First-principles data

LAK on r2SCAN geometries run on amorphous In-Ga-Zn oxide (In:Ga:Zn = 10:1:1), O atom (bonded to 4 In; 2.63 Å from the defect) at an O vacancy holding two H (charge 0; as two H on metals; the missing O was bonded to 4 In; nearest metals In at 2.1 Å, In at 2.2 Å, In at 2.3 Å, In at 2.3 Å and In at 3.4 Å) (remark: such values missed their lab check; a learned potential made the glass) finished: ¹⁷O NMR quadrupolar coupling parameter C_Q = -0.97 MHz
LDA run on polar orthorhombic (Pca21) Hf0.75Zr0.25O2 with Ba on 3.12% of the cation sites and compensating vacancies on 1.56% of the O sites, stress-free, one quasi-random Hf23Zr8BaO63 cell (remark: not checked against measurements) finished: a lattice parameter = 5.210 Å, b-axis lattice parameter = 4.988 Å, cell length c = 5.031 Å
r2SCAN+rVV10 run on a parallel bilayer of H-MoTe2 in AbA AbA stacking, under a vertical pressure of 8 GPa, sites lettered from the bottom, anions in capitals (remark: not checked against measurements) finished: energy (enthalpy) difference with respect to the AbA BcB configuration = 443.18 meV per unit cell, interlayer gap Δz between the interfacial atomic planes = 3.588 Å
RPBE run on solute Ti at the Σ9 (111)/(-1-15) asymmetric grain boundary ([1-10] tilt axis) in fcc copper, solute concentration at the boundary of 1 atom/1.00 nm² (remark: the same calculation in r2SCAN missed its lab check) finished: ΔE_seg for the most stable segregation site, bulk Cu substitutional reference (negative = attractive) = -0.26 eV
LAK on r2SCAN geometries run on non-crystalline In–Ga–Zn oxide with [In]:[Ga]:[Zn] = 4:2:3, O atom (bonded to 2 In and 2 Zn; 3.49 Å from the defect) at an O vacancy (charge 0; the missing O was bonded to 3 In and 1 Zn; nearest metals In at 1.8 Å, Zn at 1.8 Å, In at 2.5 Å, In at 3.1 Å and Zn at 3.6 Å) (remark: such values missed their lab check; a learned potential made the glass) finished: ¹⁷O NMR quadrupolar coupling parameter C_Q = -2.26 MHz
r²SCAN run on zirconium disilicide [Cmcm, no. 63], zirconium self-interstitial (Zr_i), interstitial void site, not a split interstitial, lowest-energy configuration found finished: ΔV_rel, 96-site supercell = 35.2 Å^3, Bader charge of the Zr interstitial = 0.77 e
scalar-relativistic r2SCAN run on an isolated pair of neutral Te and Lu atoms, lowest electronic state found, spin-unrestricted finished: 2M_S at R = 1.5 Å = 1, 2M_S at R = 1.6 Å = 1, 2M_S at R = 1.8 Å = 1, 2M_S at R = 2 Å = 1, 2M_S at R = 2.2 Å = 1, 2M_S at R = 2.4 Å = 1
LAK on r2SCAN geometries run on low-density amorphous structure of InGaZnO4 at 5.24 grams per cubic centimetre, O atom (bonded to 1 In, 1 Ga and 1 Zn; 3.29 Å from the defect) at an O vacancy holding two H (charge 0; as two H on metals; the missing O was bonded to 2 In and 1 Ga; nearest metals Ga at 1.8 Å, In at 2.3 Å, In at 2.4 Å, Ga at 3.2 Å and Ga at 3.4 Å) (remark: such values missed their lab check; a learned potential made the glass) finished: ¹⁷O NMR quadrupolar coupling parameter C_Q = 4.08 MHz
binary-encounter-Bethe (BEB) theory on Hartree-Fock orbitals with an ωB97M-V threshold run on gaseous MgCp, name: (cyclopentadienyl)magnesium (remark: not checked against measurements) finished: maximum total ionisation cross section by electron impact = 14.1 Å², electron energy at the ionization cross section maximum = 63 eV
LAK on r2SCAN geometries run on amorphous Ga-Zn oxide (Ga:Zn = 1:2), H atom (neighbours Ga at 1.69 Å (which has 3 O), Zn at 1.75 Å (3 O); nearest O at 2.65 and 2.75 Å) at an O vacancy holding one H (charge 0; as H on metal; the missing O was bonded to 1 Ga and 2 Zn; nearest metals Ga at 1.8 Å, Zn at 1.9 Å, Zn at 2.1 Å, Zn at 3.0 Å and Ga at 3.4 Å) (remark: not checked against measurements; a learned potential made the glass; this form is never the stable one in HSE06) finished: isotropic ¹H HFCC = -0.7 MHz, A_min(¹H) (hyperfine principal value of smallest magnitude) = 0.9 MHz, second-strongest principal hyperfine coupling to the hydrogen-1 nucleus = -1.3 MHz, principal hyperfine parameter A_ii of ¹H (largest in magnitude) = -1.8 MHz
r2SCAN with HSE06 band edges run on 4H-silicon carbide, cadmium substitutional on carbon (Cd_C), Wyckoff 2b site with 4 Si neighbours, mean distance 1.88 Å, under the most favourable growth conditions, Δμ_Cd = 0 eV and Δμ_C = -0.59 eV relative to the elemental phases (remark: not converged with the cell's size; an unsure finite-size correction; not checked against measurements) finished: formation energy in the +4 charge state with the Fermi level at the valence band maximum = 4.31 eV, formation energy in the +3 charge state with the Fermi level at the valence band maximum = 4.85 eV
HSE06 run on polar orthorhombic ZrO2 whose cation sites are 12.5% Gd and 6.25% Ge, with 3.12% of the O sites vacant to compensate, zero stress, one Zr26Gd4Ge2O62 special quasirandom structure (SQS) (remark: not checked against measurements; the polar phase is strongly distorted; 4f levels left out) finished: calculated bandgap (counting any defect levels) = 5.4 eV
a mean-field microkinetic model on optB88-vdW//rev-vdW-DF2 (worse than guessing on published processes) run on thermal atomic layer deposition of iridium on Ir(111) with Ir(EtCp)(CO)₂ as the precursor and N2O as the co-reactant, doses: 10 Pa for 2 s then 100 Pa for 10 s, with 5 s purges (remark: this model missed its lab check; the precursor already loosens a ligand as it lands; the model has no sink for the precursor's carbon, so any that stays limits growth; no growth of Ir, with solid C favoured; that may be false, as this functional puts deposition too far uphill) finished: net Ir loading per cycle at T = 100 °C = 0.0086 atoms/nm²
ωB97M-V//r2SCAN+rVV10 run on SiH2(NEt2)2 adsorbed on Si(100)-(2×1), with one Cl on each dimer atom, coverage 0.42 per nm², intact (remark: not checked against measurements) finished: adsorption energy, negative when adsorption is favourable = -0.58 eV
LAK on r2SCAN geometries run on amorphous In-Ga-Zn oxide (In:Ga:Zn = 3:2:1), Ga atom (bonded to 4 O; 3.18 Å from the defect) at interstitial H (charge -1; as a hydroxyl; nearest metals In at 2.6 Å, In at 2.7 Å, In at 2.9 Å, In at 2.9 Å and Ga at 3.2 Å) (remark: such values missed their lab check; a learned potential made the glass; it may ionize in a larger cell; metals trap two of the electrons, and in HSE06 such forms are almost never as stable as charge +1) finished: ⁷¹Ga quadrupole coupling constant (C_Q) = 20.6 MHz
GGA-PBEsol run on interstitial oxygen in an amorphous Ta2O5 stack between TiN(001) electrodes, d = 1.9 Å from the electrode's outermost plane, interface 1, 8.6×10¹³ cm^-2 (remark: one site in one model; the defect moves or rebonds away from this site; another form of the defect shifts it differently; the oxide holds a little charge at the Fermi level; only its sign was checked against measurements) finished: electron injection barrier shift (positive = EWF increase) = 0.02 eV
rev-vdW-DF2 run on dissociation of adsorbed CH3CCHC(CH3)O into adsorbed CH3CCHCCH3 and O on the Al/Sc-terminated Al3Sc(111) surface (remark: not checked against measurements) finished: reaction energy at infinite separation of the adsorbed species = -1.70 eV
r²SCAN run on wurtzite-type Al0.75Sc0.25N with gallium substituted on 16.7% of the cation sites, zero stress, one Al28Sc12Ga8N48 special quasirandom structure (SQS) finished: κ_⊥ (static, perpendicular to c, fixed strain) = 9.38, clamped static relative permittivity along the c axis = 12.02
transition-state theory on rev-vdW-DF2//r2SCAN+rVV10 run on clean (0001) surface of ruthenium, (2,4-dimethylpentadienyl)(ethylcyclopentadienyl)ruthenium adsorbed on a full inhibitor layer of butylphosphonic acid (bound by BuPO3H2 → PC4H10O3* + ½ H2; 5.7 per nm²), less one molecule per cell,, surface cell area 1.57 nm², p = 10 Pa (remark: not checked against measurements; the reference layer relaxed to a lower form; with estimated vibrations) finished: log10 of the equilibrium fractional coverage by the intact molecule at 250 °C, ignoring reactions = -11.0
r2SCAN+rVV10 run on OSG (SiCOH) with one methyl group per Si atom (modeled as Si22C22O33H66), one NH3 molecule, static, min.-energy site, 1 cell, d(center–nearest atom) = 2.28 Å in pristine glass, min. contact d(H···H) = 2.31 Å (remark: the glass is a bond-switching model) finished: 7th highest harmonic frequency of the guest (host atoms fixed) = 350 cm^-1, 8th highest harmonic frequency of the guest (host atoms fixed) = 250 cm^-1, 9th highest harmonic frequency of the guest (host atoms fixed) = 170 cm^-1, 10th highest harmonic frequency of the guest (host atoms fixed) = 130 cm^-1, 11th highest harmonic frequency of the guest (host atoms fixed) = 120 cm^-1, 12th highest harmonic frequency of the guest (host atoms fixed) = 90 cm^-1
scalar-relativistic r2SCAN run on single gas-phase pair of neutral Cl and K atoms, for the lowest-energy unrestricted determinant found finished: ⟨S**2⟩ at r = 1 Å = 2.00, ⟨S**2⟩ at r = 1.1 Å = 0.00, ⟨S**2⟩ at r = 1.2 Å = 0.00, ⟨S**2⟩ at r = 1.3 Å = 2.00, ⟨S**2⟩ at r = 1.4 Å = 2.00, ⟨S**2⟩ at r = 1.5 Å = 0.00
transition-state theory with Eckart tunneling on PW6B95-D3(BJ)//ωB97X-D3(BJ) run on bimolecular gas-phase insertion step SiCl2 + SiH2I2 → SiHCl2SiHI2 (remark: the same calculation in ωB97M-V missed its lab check on rates; may be far slower at low pressure) finished: log₁₀[k_∞(100 °C)/(cm³ molec⁻¹ s⁻¹)] = -22.6, log₁₀[k_∞(200 °C)/(cm³ molec⁻¹ s⁻¹)] = -21.0, log₁₀[k_∞(300 °C)/(cm³ molec⁻¹ s⁻¹)] = -20.0, log₁₀[k_∞(400 °C)/(cm³ molec⁻¹ s⁻¹)] = -19.2
transition-state theory on ωB97M-V//PBE0-D3(BJ) run on gas-phase reaction InCl2(StBu) → InCl2(SH) + Me2C=CH2 (remark: not checked against measurements) finished: log10[k∞(200 °C)/s⁻¹] = -7.8, log10[k∞(300 °C)/s⁻¹] = -3.9, log10[k∞(400 °C)/s⁻¹] = -1.1
RPBE-D3(0) on r2SCAN+rVV10 geometries run on isolated S atom on a suspended pristine bilayer of hexagonal SiO2, at its deepest site finished: total spin magnetic moment = 2 μ_B